Formula & Space group & System & Theory & Result & experimental value \\
\hline
α-TiO & - & - & r2SCAN+U & theoretical band gap 0.08 eV & - \\
Mo2TcC & R-3m & - & r²SCAN & density 9.64 g/cm³; energy above competing phases 155 meV/atom; cohesive energy 6.23 eV/atom; states at Fermi level 0.69 per eV per atom & - \\
Bi$_{2}$O$_{3}$ & I$\bar{4}$3d & - & DD-RSH-CAM with spin-orbit coupling & theoretical band gap 4.83 eV & Bi2O3 (α, monoclinic, P21/c): band gap = 2.8 eV \\
ordered Ga$_{0.75}$Al$_{0.25}$P & I$\bar{4}$2m & - & r²SCAN & formation energy -0.58 eV per atom & - \\
ordered In$_{0.2}$Al$_{0.8}$As (2 1 1) & I$\bar{4}$ & - & r2SCAN+rVV10 & surface energy 1.12 J/m² & - \\
CuMgF$_{4}$ & C2/m & temperature: 300 & Boltzmann equation in PET-MAD, on a structure that the potential relaxed and DFT didn't & mean lattice thermal conductivity at 300 K by the Boltzmann equation in a learned potential 8.63 W/(m K); lattice thermal conductivity in its best direction at 300 K by the Boltzmann equation in a learned potential 11.58 W/(m K); lattice thermal conductivity in its worst direction at 300 K by the Boltzmann equation in a learned potential 5.62 W/(m K); ratio of the best direction's lattice thermal conductivity to the worst's at 300 K by the Boltzmann equation in a learned potential 2.06; mean lattice thermal conductivity with one isotope of each element at 300 K by the Boltzmann equation in a learned potential 8.68 W/(m K); mean width of the phonons, as a share of their frequency, at 300 K by the Boltzmann equation in a learned potential 2.17 % & - \\
InSbS & C2/m & - & strained cells' levels (r2SCAN, without spin-orbit coupling) & holes' deformation potential 2.8 eV & - \\
Bi$_{2}$SiTe$_{4}$ & R$\bar{3}$m & - & r2SCAN+rVV10 & net magnetic moment 0.00 μB per atom & - \\
Te$_{3}$Se$_{3}$ & R3 & - & HSEsol & formation energy 0.00 eV per atom & - \\
Mn$_{2}$Al$_{3}$Ge & C2 & no spin & r²SCAN & formation energy -0.03 eV per atom & - \\
Mo$_{4}$N$_{2}$H & I$\bar{4}$m2 & - & r²SCAN & net magnetic moment 0.00 μB per atom & - \\
GeOCl$_{2}$ & Pna2$_{1}$ & - & HSE06 & volume 32.4 Å³ per atom & - \\